Heusler ScCu<sub>2</sub>In (Fm-3m) (partner: Al(001), face: (1 1 0)) was studied in a learned potential, on a structure that it relaxed and DFT didn't, where its adhesion work with the aluminum (001) surface predicted by a machine-learned interatomic potential on its own optimized geometry, without DFT optimization equals 2.45 J/m2.